rev-vdW-DF2//r²SCAN+rVV10 gives the reaction O-AlCl2* + H → O-AlCl* + HCl (ligand's removal by a hydrogen atom; following O-H* + AlCl3 → O-AlCl2* + HCl; the grafted Al is bonded to one O and one OH of the surface) on hydroxylated α-cristobalite SiO2(101) with 4.9 single silanols per nm² (A = 1.63 nm² per surface cell) (remark: not checked against measurements) an activation barrier (from the adsorbed state) of 0.71 eV, a transition-state energy (relative to the separated reactants) of 0.62 eV, a reverse barrier (from the adsorbed products) of 0.34 eV and an overall barrier (largest rise from any state to a later one, desorption included) of 0.73 eV.